First-principles data

r²SCAN+rVV10 predicts that Rb$_{3}$CeHo$_{2}$S$_{6}$ (space group #12) has a M$_{tot}$ (excl. Ho 4f) of 1 μB per formula unit and a magnetisation without the holmium 4f contribution of 0.035 T.
r²SCAN+U predicts that K$_{4}$CeHo$_{3}$O$_{8}$ (space group #166) has a M$_{tot}$ (excl. Ho 4f) of 1 μB per formula unit and a magnetisation without the holmium 4f contribution of 0.045 T.
r2SCAN predicts that Ce$_{5}$Ho$_{3}$N$_{8}$ (space group #166) has a M$_{tot}$ (excl. Ho 4f) of 0.00 μB per formula unit.
r2SCAN predicts that Ce2HoYN4 (space group P2/m) has a M$_{tot}$ (excl. Ho 4f) of 0.00 μB per formula unit.